{"formula": "HgB4O7", "sg": "Cmcm", "xc": "GGA-PBEsol", "B0 [GPa]": 211}